{"formula": "Mo2Re2S5TeSe2", "sg": "Pm", "case": "under uniaxial strain of +1.5% in the [100] direction", "xc": "r²SCAN+D3(BJ)", "longest Mo bond length in the first coordination shell [Å]": 2.722, "strain averaged over the two transverse directions [%]": -0.267}
{"formula": "AlGa3Sn4Te4", "sg": "Pm", "xc": "rVV10", "volume per atom [Å³/atom]": 33.7}